Computed values

Calculations on an O atom (bonded to 2 In and 2 Ga; 3.44 Å from the defect) at an O vacancy (charge 0; the missing O was bonded to 2 In, 1 Ga and 1 Zn; nearest metals Zn at 1.5 Å, Ga at 1.7 Å, In at 2.2 Å, In at 2.7 Å and In at 3.2 Å) in non-crystalline In–Ga–Zn oxide with [In]:[Ga]:[Zn] = 3:2:1 with LAK on r2SCAN geometries (remark: such values missed their lab check; a learned potential made the glass) yield a quadrupole coupling C_Q of ¹⁷O of 3.05 MHz.

With transition-state theory on r2SCAN+rVV10, we obtain for the reaction O-GaMe2* + glycol → O-GaMe(OCH2CH2OH)* + CH4 (co-reactant's ligand exchange; following O-H* + GaMe3 → O-GaMe2* + CH4; the grafted Ga is bonded to one O and one OH of the surface) on SiO2(101) (α-cristobalite, 4.9 single silanols/nm²) (simulation cell of area 1.63 nm²) (remark: this method missed its lab check on barriers) a log10 of the rate constant of crossing the barrier in s⁻¹ (from the adsorbed state, 100 °C) of -2.5, a log10 of the rate constant of crossing the barrier in s⁻¹ (from the adsorbed state, 200 °C) of 0.5, a log10 of the rate constant of crossing the barrier in s⁻¹ (from the adsorbed state, 300 °C) of 2.6 and a log10 of the rate constant of crossing the barrier in s⁻¹ (from the adsorbed state, 400 °C) of 4.0.

Calculations on the Σ3 (110) twist grain boundary in rock-salt HfN with PBEsol + spin-orbit coupling + Landauer transport (remark: the same calculation in r2SCAN missed its lab check on pure metals' clean boundaries) yield a specific resistance of 2.49 fΩ m², a mean electron reflection probability of 73.8 % and a Landauer conductance per area of 0.2963 ×10¹⁵ S/m².

Calculations on C2H5 adsorbed on Ru(0001) precovered with 4.9 C2H5 per nm² (1.02 nm² cell) with rev-vdW-DF2 (remark: the layer has a lower arrangement that the search missed) yield a shortest bond from adsorbate C to surface Ru of 2.17 Å, a longest C-H bond length within the adsorbate of 1.12 Å and a C-C bond length within the adsorbate of 1.52 Å.